(-111) surface of monoclinic HfO2, originally clean, then F-substituted (O replaced by 2 F, 0.8 per nm²), recoil ejection of F from the surface, F recoil perpendicular to and away from the surface, outermost site, 3 F–Hf surface bonds, cell area 1.31 nm², 0 K / RPBE on r²SCAN geometries (remark: not checked against measurements) / energy to remove a neutral F atom to infinity without relaxation 6.57 eV